Formula	Symmetry	Method	DOS near E_F (about ±0.2 eV) [states/eV per atom]
U2CoC2	I4/mmm	PBEsol+SOC	1.722
Co2MgAsP	I4mm, tetragonal	HSE06	0.395